Calculated properties

formula	system	method	remark	layer 6 contribution to the VBM (layers counted from the bottom) [%]	E_CBM(K) − E_vac (top side) [eV]	projected weight of the lowest-energy conduction band state on layer 1 from the bottom [%]	projected weight of the lowest-energy conduction band state on layer 2 from the bottom [%]	projected weight of the lowest-energy conduction band state on layer 3 from the bottom [%]	projected weight of the lowest-energy conduction band state on layer 4 from the bottom [%]
6-layer MoS2 with AbA BcB AbA BcB CaC BcB stacking	sites lettered from the bottom, anions in capitals	r²SCAN+rVV10	not checked against measurements	8	-4.445	0.00	0.00	100	0.00